crystal; symmetry; system; method; cell length a [Å]; lattice constant b [Å]; lattice parameter c [Å]; mass per unit volume [g/cm3]; average nearest-neighbor distance ⟨d_NN⟩ [Å]; shortest O–neighbor distance in the first coordination shell [Å]
orthorhombic Pb₂InVO₆; Pmm2; biaxially strained by +2% in the (001) plane; rev-vdW-DF2; 3.861; 7.764; 4.930; 7.597; 1.987; 1.652